## single Cr atom adsorbed on the bare (-111) surface of monoclinic ZrO2
r2SCAN+rVV10 results
d_min(adatom–O) at the lowest-energy adsorption site: 2.01 Å
adsorption height at the most stable site, measured from the clean surface's topmost atom: 0.34 Å
Bader charge q in the most favorable site: 0.77 e
magnitude of the adatom's Hirshfeld magnetic moment (spin only) at the lowest-energy site: 3.77 μB

## a single S adatom on bare wurtzite ZnO(10-10)
r2SCAN+rVV10 results
d_min(adatom–O) at the lowest-energy adsorption site: 1.72 Å
adsorption height at the most stable site, measured from the clean surface's topmost atom: 1.44 Å
Bader charge q in the most favorable site: 0.01 e
magnitude of the adatom's Hirshfeld magnetic moment (spin only) at the lowest-energy site: 0.00 μB